First-principles data

Formula; System; Functional; Remark; Result
low-quartz SiO₂ (0001) surface covered with geminal silanols at 9.7 OH groups per nm²; "etch step (*O)SiCl3 + HCl(g) → *OH + SiCl4(g) (HCl breaking the last Si-O back bond; once the site has reacted with 1 HCl), A_cell = 1.44 nm²"; transition-state theory on RPBE//r2SCAN+rVV10; "r2SCAN+rVV10 missed its lab check on barriers; a higher saddle may lie on the way"; "log10 of the reaction rate per free site in s⁻¹ from the gas phase at 1 Torr and 25 °C -40.7; log10 of the reaction rate per free site in s⁻¹ from the gas phase at 1 Torr and 250 °C -22.4; log10 of the reaction rate per free site in s⁻¹ from the gas phase at 1 Torr and 600 °C -12.5"
H/Si(110) at a coverage of one H on every top-layer Si atom; etch step (*Si)(*SiH)2Si• + SF6(g) → (*Si)(*SiH)2SiF + SF5(g) (the dangling bond taking F from SF6), A_cell = 1.25 nm²; transition-state theory on HSE06-D3(BJ)//r2SCAN+rVV10 with a ωB97M-V cluster correction; "r2SCAN+rVV10 missed its lab check on barriers; semilocal DFT tends to lower or remove radicals' barriers"; "log10 of the reaction rate per free site in s⁻¹ from the gas phase at 1 Torr and 25 °C -5.0; log10 of the reaction rate per free site in s⁻¹ from the gas phase at 1 Torr and 250 °C -1.2; log10 of the reaction rate per free site in s⁻¹ from the gas phase at 1 Torr and 600 °C 1.0; log10(k/s⁻¹) for barrier crossing from the adsorbed state at 25 °C 3.1; log10(k/s⁻¹) for barrier crossing from the adsorbed state at 250 °C 7.6"